DFT (PBEsol) predicts that the (010) surface of C1 N2 Ta3 in Amm2 (film 18.3 angstroms in thickness) has a γ_surf of 3.48 J/m².

DFT (PBEsol) gives the (100) surface of Bi1 Cu1 O1 Se1 in P4/nmm (film 7.9 angstroms in thickness) an ionization potential of 4.35 eV.

DFT (PBEsol) predicts that an iodine substitutional on tellurium in cinnabar-type mercury telluride (1 out of 12) has a lattice constant a of 4.480 Å, a c-axis length of 10.36 Å, a ⟨d_NN⟩ (dopant site, 4-fold coordination) of 3.189 Å and a change in cell volume per atom of 0.117 %.

Experimentally, SrO (Fm-3m) has an electron affinity of 1 eV. PBE+D4 predicts that the (001) surface of B1 strontium oxide (film 10.3 angstroms in thickness) has a conduction band minimum below the vacuum level of 0.90 eV.

DFT (r2SCAN) gives the (110) surface of ordered AlP₀.₅As₀.₅ in Pmn2₁ (film 3.4 angstroms in thickness) a conduction band minimum below the vacuum level of 2.93 eV.

PET-OMat-S (machine-learned potential) predicts that the (100) surface of NbReSi4 in C2/m (11.9 Å film) has a γ_surf of 1.80 J/m².

hybrid DFT (HSE06) predicts that a cobalt substitutional on lithium in K1 Li1 Te1 in P4/nmm (12.5% Co-doped, under +1.5% (001) epitaxial strain) (remark: doubtful) has a computed largest gap near E_F of 1.170 eV.

In experiments on undoped ZnS (phase not stated), the band gap is 3.68 eV (300 K). PBEsol+D3 predicts that an antimony substitutional on sulfur (site 1 of 3) in zinc sulfide (ZnS) in R3m (1 out of 12) (remark: doubtful: the moment doesn't fit the electron count, so bands are partly filled on this k-mesh) has a computed largest gap near E_F of 1.161 eV and a computed E_LUMO − E_HOMO of 0.000 eV.

PBE+D3(BJ) predicts that a 2D sheet of aluminum bromide (AlBr₃) in C2/m (3 ML) has a conduction band minimum below the vacuum level of 3.19 eV.

HSE06@PBE predicts that the (100) surface of YTaO4 in P21 (15.3 Å film) has a conduction band minimum below the vacuum level of 3.23 eV.

PBE+D3(BJ) predicts that an iodine substitutional on sulfur (next to 3 Mo) in Mo1 S4 Ta1 in P-6m2 (1 out of 36) has a lattice constant a of 3.234 Å, a c-axis length of 12.11 Å, a ⟨d_NN⟩ (dopant site, 3-fold coordination) of 2.726 Å and a change in cell volume per atom of 1.257 %.

PW91 predicts that the (001) surface of osbornite (titanium nitride) (film 16.8 angstroms in thickness) (remark: doubtful: it includes the strain energy of another functional's geometry) has a γ_surf of 1.21 J/m².

DFT (PBE) predicts that Al1 C2 Hf1 Ta2 in P-6m2 has a density of states within about 0.4 eV of the Fermi energy of 0.360 states/eV per atom.

PBE+D3 predicts that Ga4TeSe3 in Cm has an effective mass of electrons of 0.12 mₑ.

MACE-MPA-0 (machine-learned potential) gives neutral antisite ruthenium on the niobium sublattice in Al2 Nb1 Ru4 Ti1 in R-3m (vs. pure elements, 32 atoms/cell) a defect formation energy of 1.95 eV.

DFT (LDA) gives Al1 B3 Ga2 N6 in Cm a computed band gap of 3.01 eV.

DFT (r2SCAN) gives neutral carbon in an interstitial position in ordered Al₀.₇₅In₀.₂₅ in I4/mmm (36 atoms per supercell) a density of states within about 0.4 eV of the Fermi energy of 0.391 states/eV per atom.

DFT (PBEsol) predicts that the (100) surface of As2 Mg1 O6 in P4₂/mnm (film 6.7 angstroms in thickness) has a mean nearest-neighbour (NN) spacing of 1.804 Å, a distance between the top and bottom atomic planes of the slab of 6.623 Å and a min. internuclear distance of 1.683 Å.

rev-vdW-DF2 predicts that ordered Sn₀.₅Ge₀.₅Te in Pmn2₁ has a density of states within about 0.4 eV of the Fermi energy of 0.101 states/eV per atom.

DFT (PBE) gives neutral carbon in an interstitial position in Ir1 Pt1 Si2 in P2₁/m (32 atoms per supercell) a density of states within about 0.4 eV of the Fermi energy of 0.197 states/eV per atom.

vdW-DF-cx gives In4 S2 Se1 Te1 in Cm an effective mass of electrons of 0.10 mₑ.

DFT (LDA) gives the (11-20) surface of Al1 Mg1 O4 Sc1 in R3m (film 8.1 angstroms in thickness) an ionization potential of 6.00 eV.

DFT (PBEsol) predicts that the (0001) surface of Co3Si in P63/mmc (7.9 Å film) has a γ_surf of 2.21 J/m².

DFT (PBE) gives the (11-20) surface of WC-type zirconium monosulfide (film 6.9 angstroms in thickness) a work function of 3.40 eV.